Simulation summary

formula & symmetry & system & functional & remark & energy of substitution [eV] \\
\hline
SnGe5Si2 & Pmm2 & In-for-Sn substitution (InSn), 1 in 4 & r2SCAN meta-GGA & - & 0.43 \\
SeS (selenium monosulfide) & P2_12_12_1 & As-for-S substitution (AsS) (site 2 of 2), 1 in 16 & TM & doubtful: it includes the strain energy of another functional's geometry & 0.56 \\
Au-Zn compound Au2Zn3 & P-3m1 & Ni-for-Au substitution (NiAu), 1 in 18 & r2SCAN meta-GGA & - & 0.35 \\
Pt-Ag compound PtAg3 & Pm-3m & Cu-for-Ag substitution (CuAg), 1 in 24 & DFT (PBEsol) & - & 0.11 \\
Sr2CaWN4 (strontium calcium tungsten nitride) & Pmn2_1 & Nb-for-W substitution (NbW), 1 in 4 & vdW-DF-C09 & doubtful: it includes the strain energy of another functional's geometry & 1.03 \\
Ga3AlPSb3 & Amm2 & Si-for-Sb substitution (SiSb) (next to 4 Ga), 1 in 12 & BLYP+D3 & doubtful: it includes the strain energy of another functional's geometry & 0.53 \\
Lu3TaO7 (lutetium tantalum oxide) & C222_1 & Pb-for-Lu substitution (PbLu) (7-fold site), 1 in 12 & PET-OMat-S+D3(BJ) (machine-learned potential) & - & 7.47 \\
MgCd2ZnTe4 & Pmm2 & Be substituting for Mg, 1 in 4 & PET-MAD-S 1.6 (machine-learned potential) & - & 1.39 \\
Ge2MnSe4 & R-3m & Fe-for-Mn substitution (FeMn), 1 in 4 & rVV10 & doubtful & 0.51 \\
C15 TiCr2 & - & Li-for-Ti substitution (LiTi), 1 in 8 & AM05 & doubtful: it includes the strain energy of another functional's geometry & 3.07 \\
Fe-Ir compound Fe3Ir & Fm-3m & Co-for-Fe substitution (CoFe) (next to 8 Fe), 1 in 24 & DFT (PBEsol) & - & 0.08 \\
InGaAl2P4 (indium gallium aluminum phosphide) & I-42m & Zn-for-Al substitution (ZnAl), 1 in 16 & DFT-LDA & doubtful: it includes the strain energy of another functional's geometry & 1.55 \\